Calculated properties

At the MACE-MPA-0 (machine-learned potential) level, GdSc₅TeO₁₂ (space group P1, No. 1) shows an E_form of -3.2 eV atom⁻¹.
According to GW (G0W0 from PBEsol), Al₅C₃N (space group P6₃mc, No. 186) (biaxial ε∥ = +3%, (10-10) plane) has a computed lowest direct bandgap of 2.384 eV.
According to MACE-MPA-0 (machine-learned potential), Ni₂Ag₃ (space group R-3m, No. 166) has a Hill-averaged shear modulus GH of 40.27 GPa, an E_Hill of 107.7 GPa, an elastic stiffness constant C11 of 187.1 GPa, an elastic stiffness constant C12 of 89.12 GPa, an elastic stiffness constant C13 of 65.14 GPa and an elastic stiffness constant C33 of 181.8 GPa.
According to LDA, AgZn₃InTe₅ (space group P1, No. 1) has a computed lowest direct bandgap of 0.601 eV.
At the PET-OMat-S (machine-learned potential) level, LuIn₂GaO₆ (space group P-6m2, No. 187) (remark: without LO-TO splitting) shows a highest optical phonon frequency at Γ of 657 1/cm.
At the r2SCAN level, L-Mg₂NF (at 10 GPa) (remark: without LO-TO splitting) shows a highest optical phonon frequency at Γ of 654 1/cm.
According to PBEsol, CsNaCdO2 (space group C2/m) (remark: without LO-TO splitting) has a highest optical phonon frequency at Γ of 452 1/cm.
At the PBEsol level, ordered Si₀.₅Sn₀.₅ (space group Cm, No. 8) (at 6 GPa) shows a N(E) within ~0.2 eV of EF of 0.087 states/eV per atom.
At the r2SCAN+rVV10 level, Co₂CuAl₃ (space group Cmmm, No. 65) shows a N(E) within ~0.2 eV of EF of 0.553 states/eV per atom.
At the vdW-DF2 level, Sr2InNbO6 (space group Fm-3m) shows an E_form of -2.9 eV atom⁻¹.
At the HSE06 level, CuAg₂C₃N₃Se₃ (space group Cm, No. 8) shows a computed VBM–CBM gap of 2.9 eV.
According to AM05, MgYNO (space group P4/mmm, No. 123) (remark: doubtful) has a hole effective mass mh* harmonically averaged over directions of 0.309 m_e.